Ge2Si (P3m1, trigonal), +0.75% axial strain in the [11-20] direction by Tersoff (force field) -> volume per atom 21.8 Å³/atom